CdTe (F4̄3m), pure shear stress on the (001) plane in the [110] direction by r2SCAN => shear modulus G at small strain 20 GPa